First-principles data

Formula; System; Method; Remark; C_Q(⁵⁹Co) [MHz]
rutile titanium dioxide; cobalt-for-titanium substitution (CoTi), charge +1, spin 1, about C1 symmetry, nucleus: Co with 6 O at 1.81 to 1.92 Å, part of the defect, 1.81 Å from the atom with the most spin; DD-PBE0 on HSE06 geometries; "not checked against measurements; this charge is never the stable one"; -74.2